Calculated properties

hybrid DFT (HSE06) predicts that C on Se's site in free-standing monolayer WSe2 (2H) under 2% biaxial tension (remark: not checked against measurements) has a formation energy when neutral (from graphite and solid Se) of 3.39 eV.
rev-vdW-DF2 predicts that Os_W point defect in suspended monolayer 2H-WS2 (remark: not checked against measurements) has a zero-charge defect formation energy, elemental metal reservoirs hcp Os and bcc W of 3.28 eV.
rev-vdW-DF2 predicts that Br-for-Se substitution in a freestanding 1T-phase ZrSe2 monolayer (remark: depends on the cell's size; not checked against measurements) has an E_f^0 referenced to solid bromine and solid selenium of -0.32 eV.
hybrid DFT (HSE06) predicts that CH3 at an sulfur site in freestanding monolayer 2H-MoS2 (remark: the same atoms are lower as another defect; a lower bound, as the guest's own compounds aren't counted; not checked against measurements) has an E_f(q=0) under Mo-rich conditions with graphite and H2 gas as the C and H references of 1.54 eV and an E_f(q=0) under S-rich conditions with graphite and H2 gas as the C and H references of 3.00 eV.